Calculated properties

Compound; Case; Method; Remark; Result
hydrogen interstitial (H_i) in amorphous In2O3; averaged over samples; HSE06 (relaxed in HSE06) + transition-state theory with r2SCAN prefactors; "a learned potential made the glass; the activation energy is too high, to judge by measurements"; "log10 of the effective defect diffusivity in cm²/s at 100 °C, Fermi level at the conduction band minimum, including trapping at charge -1 -18.1; log10 of the effective defect diffusivity in cm²/s at 200 °C, Fermi level at the conduction band minimum, including trapping at charge -1 -14.6; log10 of the effective defect diffusivity in cm²/s at 300 °C, Fermi level at the conduction band minimum, including trapping at charge -1 -12.3; log10 of the effective defect diffusivity in cm²/s at 400 °C, Fermi level at the conduction band minimum, including trapping at charge -1 -10.7"
interstitial H in amorphous In-Ga-Zn oxide (In:Ga:Zn = 4:1:1); 174-atom sample no. 3; HSE06 (relaxed in HSE06) + transition-state theory with r2SCAN prefactors; "a learned potential made the glass; the activation energy is too high, to judge by measurements"; "log10 diffusion coefficient (cm²/s) of the defect with charge +1 at T = 100 °C -19.2; log10 diffusion coefficient (cm²/s) of the defect with charge +1 at T = 200 °C -15.4; log10 diffusion coefficient (cm²/s) of the defect with charge +1 at T = 300 °C -12.9; log10 diffusion coefficient (cm²/s) of the defect with charge +1 at T = 400 °C -11.2"